Calculated properties

formula & system & functional & remark & result \\
\hline
a-Nb2O5 & Si_Nb defect, averaged over sites & hybrid DFT (HSE06) & this method missed its lab check; a learned potential made the glass & E_vert(0→-1) referenced to the valence band maximum 3.13 eV; vertical transition level (0 → -1), depth below the conduction band minimum 1.20 eV \\
a-SiO2 & Cr_Si defect, averaged over sites & hybrid DFT (HSE06) & this method missed its lab check; a learned potential made the glass; HSE06 spreads holes too much in silica; only 2 of 6 sites gave a value & E_vert(+1→+2) referenced to the valence band maximum -1.30 eV; vertical transition level (+1 → +2), depth below the conduction band minimum 8.82 eV \\
a-Ta2O5 & Lu_Ta defect, averaged over sites & hybrid DFT (HSE06) & this method missed its lab check; a learned potential made the glass; only 3 of 6 sites gave a value & E_vert(-2→-1) referenced to the valence band maximum 0.28 eV; vertical transition level (-2 → -1), depth below the conduction band minimum 4.57 eV \\
amorphous HfO2 & Ag on Hf's site, mean over sites & hybrid DFT (HSE06) & this method missed its lab check; a learned potential made the glass; only 3 of 6 sites gave a value & E_vert(-1→0) referenced to the valence band maximum 0.16 eV; vertical transition level (-1 → 0), depth below the conduction band minimum 5.46 eV \\